Calculated properties

Compound  System  Method  Remark  Shortest Mo–C bond length [Å]  Mo-C bond length (max) [Å]  Height z (z = 0 at the top heavy atom of the adsorbate-free surface) [Å]
Mo(110), with half a layer of O in threefold hollows (2×1)  Mo atom (bonded to 6 C) of intact adsorbed Mo(CO)6, coverage 0.89 per nm²  r²SCAN+rVV10  at best metastable, as a reacted form is lower  1.96  2.31  2.3